First-principles data

HSE06+D3 gives ZrTiSe2S2 (P2/m) (+1.5% biaxial strain in the (100) plane) a longest Se bond length in the first coordination shell of 2.677 Å and a strain perpendicular to the (100) plane of -0.596 %.
BEEF-vdW predicts that IrGe2 (Fm-3m) has a c44 of 24.49 GPa, a Poisson's ratio νH in the Hill approximation of 0.417, a vL (polycrystal) of 3.922 km/s, a shear sound speed (polycrystalline) of 1.479 km/s and a Debye temperature from elastic wave velocities of 190.6 K.